DFT results

Within a mean-field microkinetic model on r2SCAN+rVV10//rev-vdW-DF2 (worse than guessing on published processes), thermal Ru ALD on Ru(0001) using Ru(C6H6)(chd) followed by N2H4 (doses: 10 Pa for 2 s then 100 Pa for 10 s, with 5 s purges, chd: 1,3-cyclohexadiene) (remark: this model missed its lab check; the model has no sink for the precursor's carbon, so any that stays limits growth; no growth of Ru, with solid C favoured; that may be false, as this functional puts deposition too far uphill; a gap in growth may be false, as a full layer can jam in the model) is found to have a net Ru growth per cycle (200 °C) of 0.00 atoms/nm² and a net Ru growth per cycle (300 °C) of 0.00 atoms/nm².